DFT results

Compound  Symmetry  Method  Bulk modulus [GPa]
triclinic Ca₂CoRuO₆  P1̄  r²SCAN+U  170